First-principles data

crystal & space group & theory & remark & result & observed \\
\hline
monoclinic LuCrOS$_2$ & C2/m & DFT-r2SCAN & - & magnetic Curie temperature 75 K; mean-field ordering temperature 122 K; Weiss temperature 122 K; spin-wave stiffness 40 meV Å²; exchange stiffness constant A$_{ex}$ 0.62 pJ/m & - \\
trigonal Ca$_3$Mg$_2$Ni$_2$As$_4$ & P$\bar{3}$m1 & DFT-r2SCAN & - & magnetic Curie temperature 40 K; mean-field ordering temperature 84 K; Weiss temperature 84 K & - \\
tetragonal BaScCo$_4$P$_4$ & P4/mmm & DFT-r2SCAN & - & magnetic Curie temperature 196 K; spin wave (SW) bandwidth W$_{SW}$ 347 meV & - \\
tetragonal V$_4$Mn$_5$Ru & P4/mmm & DFT-r2SCAN & may be wrong, to judge by measurements & magnetic Curie temperature 2480 K; mean-field ordering temperature 3560 K; Weiss temperature -5620 K; spin wave (SW) bandwidth W$_{SW}$ 874 meV; spin-wave stiffness 4250 meV Å²; exchange stiffness constant A$_{ex}$ 53 pJ/m & - \\
cubic Sr$_4$CrNb$_3$O$_{12}$ & Im$\bar{3}$m & DFT-r2SCAN & - & magnetic Curie temperature 473 K; mean-field ordering temperature 557 K; Weiss temperature 557 K & - \\
Cs3NaCd2F9 & P-3m1 & DFT-r2SCAN & - & magnetic Curie temperature 85 K; spin-wave stiffness 458 meV Å²; exchange stiffness constant A$_{ex}$ 0.69 pJ/m & - \\
cubic Ni$_6$AuZnN$_2$ & Fm$\bar{3}$m & DFT-r2SCAN & - & magnetic Curie temperature 5.1 K; mean-field ordering temperature 5.4 K; Weiss temperature 5.4 K; spin wave (SW) bandwidth W$_{SW}$ 55 meV & - \\
rhombohedral Ag$_4$InF$_8$ & R$\bar{3}$m & DFT-r2SCAN & - & magnetic Curie temperature 55 K; spin-wave stiffness 140 meV Å²; exchange stiffness constant A$_{ex}$ 0.25 pJ/m & - \\
hexagonal Hf$_6$FeGe$_2$ & P$\bar{6}$2m & DFT-r2SCAN & - & magnetic Curie temperature 193 K; spin-wave stiffness 239 meV Å²; exchange stiffness constant A$_{ex}$ 1.5 pJ/m & - \\
monoclinic EuGe(PO$_4$)$_2$ & C2/m & r2SCAN+U & - & magnetic Curie temperature 0.48 K; mean-field ordering temperature 0.81 K; Weiss temperature 0.81 K; spin wave (SW) bandwidth W$_{SW}$ 0.096 meV; spin-wave stiffness 0.15 meV Å²; exchange stiffness constant A$_{ex}$ 0.00 pJ/m & - \\
CaSc(BO3)2 & R-3 & DFT-r2SCAN & - & magnetic Curie temperature 76 K; spin-wave stiffness 376 meV Å²; exchange stiffness constant A$_{ex}$ 1.3 pJ/m & - \\
monoclinic Cs$_2$SrV$_3$F$_{12}$ & C2/m & r2SCAN+U & - & magnetic Curie temperature 39 K & - \\
LaMn2O6Sr & I-42m & DFT-r2SCAN & - & magnetic Curie temperature 292 K; mean-field ordering temperature 339 K; Weiss temperature 339 K; spin wave (SW) bandwidth W$_{SW}$ 72 meV; spin-wave stiffness 326 meV Å²; exchange stiffness constant A$_{ex}$ 7.9 pJ/m & La0.5Sr0.5MnO3 (alloy): Curie temperature = 310 K (ceramic, approximate, oxygen content near 3) \\
orthorhombic Ca$_3$LaSn$_2$ & Pmc2$_1$ & DFT-r2SCAN & - & magnetic Curie temperature 191 K; mean-field ordering temperature 250 K; Weiss temperature 250 K; spin wave (SW) bandwidth W$_{SW}$ 222 meV; spin-wave stiffness 1000 meV Å²; exchange stiffness constant A$_{ex}$ 2.0 pJ/m & - \\
cubic Pb$_2$MgReO$_6$ & Fm$\bar{3}$m & DFT-r2SCAN & - & magnetic Curie temperature 209 K & - \\
tetragonal Nb$_4$FeNi & P4/mcc & DFT-r2SCAN & - & magnetic Curie temperature 337 K; spin wave (SW) bandwidth W$_{SW}$ 438 meV; spin-wave stiffness 1040 meV Å²; exchange stiffness constant A$_{ex}$ 4.2 pJ/m & - \\